## alpha-aluminum(III) oxide, complex of C at the O position and interstitial Cu, charge -1, C1 symmetry, local vibrational mode: the 2nd highest of 2
RPBE at r²SCAN's lattice results
remark: its lab check passed, but had no case like this
harm. freq.: 928 cm⁻¹

## amorphous SiO2 with 4.1 OH per nm², band of the O-H stretch of OH bonded to Si (2 modes per cell) at the reacting site before the step O-H* + Si(nPr)(OMe)3 → O-Si(nPr)(OMe)2* + MeOH, 1.5 nm² cell
rev-vdW-DF2 results
remark: such values missed their lab check in r2SCAN+rVV10; one small patch, and a learned potential made the glass
harmonic vibrational frequency (intensity-weighted average): 3717 cm⁻¹

## otherwise hydrogen-saturated 2×1 silicon (001) surface, band of the symmetric Ge-Si stretch of Si bonded to two Cl and two Ge (mixed with the symmetric Si-Cl stretch of Cl bonded to Si; motion of the slab's own bonds; one mode per cell) at the reacting site after the step SiCl2(g) → SiCl2* (at the two atoms of one dimer (bare Ge and bare Ge)), 2.4 nm² surface cell
rev-vdW-DF2 results
remark: the product may have lower forms; less sure, as it couples to atoms that were held
harm. freq.: 285 cm⁻¹

## gaseous FeOCl⁻, quintet, anion of: chlorooxoiron
ωB97X-D3(BJ) results
harmonic frequency 1 of 4 (lowest to highest): 126 cm⁻¹
harmonic frequency 2 of 4 (lowest to highest): 129 cm⁻¹
harmonic frequency 3 of 4 (lowest to highest): 317 cm⁻¹
harmonic frequency 4 of 4 (lowest to highest): 869 cm⁻¹

## hydrogen-terminated germanium (100)-(2×1) with one hydrogen atom at each end of every dimer, band of the Hf-N stretch of N bonded to two C and Hf (mixed with the rock of CH3 bonded to N; the lower in wavenumber of 2 such; one mode per cell) at the reacting site after the step Ge-H* + Hf(NEtMe)4 → Ge-Hf(NEtMe)3* + HNEtMe, 1.3 nm² surface cell
DFT (PBEsol) results
remark: the product may have lower forms
harm. freq.: 498 cm⁻¹

## hydroxylated MgO(111), with 13.1 bridging OH per nm², gain peak (mostly the O-H stretch of weakly hydrogen-bonded OH bonded to three Mg) in the infrared difference spectrum (after less before, reacting groups only, field normal to the surface, 20 cm-1 line width) of the step O-H* + HfCl4 → O-HfCl3* + HCl, 0.9 nm² surface cell
r²SCAN+rVV10 results
remark: such values missed their lab check in r2SCAN+rVV10; the product may have lower forms
harm. freq.: 3723 cm⁻¹

## β-Si3N4(0001) with 6.0 NH2 and 6.0 NH per nm², band of the N-H stretch of weakly hydrogen-bonded NH bonded to two Si (one mode per cell) at the reacting site before the step N-H* + Hf(NMe2)4 → N-Hf(NMe2)3* + HNMe2, 1.5 nm² cell
r²SCAN+rVV10 results
remark: such values missed their lab check in r2SCAN+rVV10
harm. freq.: 3394 cm⁻¹
harmonic frequency of the deuterated isotopologue (D replacing H): 2479 cm⁻¹

## monoclinic hafnium(IV) oxide in P2_1/c, complex of Ti at the Hf position and an O interstitial, charge 0, at a 3-fold site of O, C1 symmetry, local vibrational mode: the only one, mainly a stretch of O-O
PBEsol at r²SCAN's lattice results
remark: its lab check passed, but had no case like this
harm. freq.: 888 cm⁻¹

## gaseous NF2⁻, singlet, anion of: nitrogen difluoride
ωB97X-D3(BJ) results
harmonic frequency 1 of 3 (lowest to highest): 433 cm⁻¹
harmonic frequency 2 of 3 (lowest to highest): 689 cm⁻¹
harmonic frequency 3 of 3 (lowest to highest): 891 cm⁻¹

## gaseous IrO2I⁻, doublet, anion of: iododioxoiridium
ωB97X-D3(BJ) results
harmonic frequency 1 of 6 (lowest to highest): 127 cm⁻¹
harmonic frequency 2 of 6 (lowest to highest): 146 cm⁻¹
harmonic frequency 3 of 6 (lowest to highest): 193 cm⁻¹
harmonic frequency 4 of 6 (lowest to highest): 277 cm⁻¹
harmonic frequency 5 of 6 (lowest to highest): 904 cm⁻¹
harmonic frequency 6 of 6 (lowest to highest): 987 cm⁻¹

## bare Al(111), band of the Mo-O stretch of O bonded to Mo (one mode per cell) at the reacting site after the step MoOCl4 → MoOCl3* + Cl*, 1.1 nm² cell
DFT (PBEsol) results
remark: such values missed their lab check in r2SCAN+rVV10; the product may have lower forms
harm. freq.: 965 cm⁻¹

## bixbyite diindium trioxide, complex of C at the O position and W at the In position, charge +3, C1 symmetry, local vibrational mode: the 2nd highest of 2 found about its light atoms
r2SCAN meta-GGA results
remark: its lab check passed, but had no case like this
harm. freq.: 733 cm⁻¹
harmonic LVM frequency (defect carbon as ¹³C instead of ¹²C): 720 cm⁻¹
¹⁸O-labelled mode wavenumber in the harmonic approximation (label replacing one ¹⁶O at 1.52 Å from the C of the defect): 715 cm⁻¹